compound & symmetry & method & result \\
\hline
orthorhombic EuI3 & Cmcm, No. 63 & r²SCAN+rVV10 & energy barrier for interlayer sliding 4.26 meV/Å^2; energy barrier for interlayer sliding at the more resistant gap if two exist 4.26 meV/Å^2 \\
Ag2InGaTe2Se2 & C2 & HSE06 & calculated smallest direct band-gap energy E_g,dir 1.12 eV; calculated SOC-corrected band gap 0.93 eV \\